{"compound": "beta-Si3N4", "space_group": "P63/m", "system": "interstitial Ir, charge -2, spin 1/2, about C3h symmetry, nucleus: Ir with 3 Si at 2.45 Å and 3 N at 2.57 Å, part of the defect and with the most spin", "method": "r2SCAN on HSE06 geometries", "remark": "transition-metal guests' couplings missed their lab check; this charge is never the stable one; the orbital term is left out, and may be large; the isotropic part lacks core polarization; in a test radical the isotropic part was over 25% off the all-electron value", "axial ¹⁹³Ir hyperfine coupling b (A∥ = a + 2b) [MHz]": -3.56}
{"compound": "wurtzite AlN", "system": "point defect Ir_Al, charge -1, spin 3/2, about C3v symmetry, nucleus: Ir with 4 N at 2.10 to 2.14 Å, part of the defect and with the most spin", "method": "PBEsol on HSE06 geometries", "remark": "transition-metal guests' couplings missed their lab check; the orbital term is left out, and may be large; the isotropic part lacks core polarization", "axial ¹⁹³Ir hyperfine coupling b (A∥ = a + 2b) [MHz]": 1.22}